* Ti4IrGa in C2/m: r²SCAN average net Bader charge per Ti atom 0.81 e, average net Bader charge per Ir atom -2.07 e, average net Bader charge per Ga atom -1.05 e
* Y<sub>3</sub>FeAl<sub>3</sub>Sn<sub>2</sub> in P-62m: r²SCAN number of 5s electrons per tin atom in filled states 1.2, centroid of the occupied Sn 5s PDOS (E<sub>F</sub> = 0) -7.85 eV, number of 5p electrons per tin atom in filled states 3.0, centroid of the occupied Sn 5p PDOS (E<sub>F</sub> = 0) -2.54 eV
* C<sub>25</sub>H<sub>28</sub>O<sub>4</sub> in P1: r²SCAN+rVV10 elastic stiffness constant C<sub>45</sub> -3.2 GPa, elastic stiffness constant C<sub>46</sub> 0.8 GPa, elastic stiffness constant C<sub>56</sub> -0.7 GPa
* YZnAl<sub>3</sub> in I4mm: r²SCAN plasma frequency 3.89 eV, root-mean-square Fermi velocity 5.77 ×10⁵ m/s, ρλ 20.1 ×10⁻¹⁶ Ω m², lowest Drude plasma frequency 3.81 eV, ħω_p (max) 3.93 eV, product of bulk resistivity and mean free path (ρ<sub>0λ</sub>) along the optimal axis 19.8 ×10⁻¹⁶ Ω m²
* MnIrTe<sub>4</sub> in P2/m: r²SCAN+rVV10 cell volume per atom 25 Å^3/atom
* spinel CdAl<sub>2</sub>Se<sub>4</sub>: r²SCAN energy separation ΔE to the next valence band 0.00 eV
* ReP<sub>4</sub> in Pbca: r²SCAN elastic stiffness constant C<sub>44</sub> 185 GPa, elastic stiffness constant C<sub>55</sub> 95.9 GPa, elastic stiffness constant C<sub>66</sub> 123 GPa
* U<sub>2</sub>SiO<sub>8</sub>·2H<sub>2</sub>O in Fddd: r²SCAN d<sub>NN</sub>(H–O) 0.97 Å, d<sub>NN</sub>(Si–O) 1.63 Å, d<sub>NN</sub>(U–O) 1.79 Å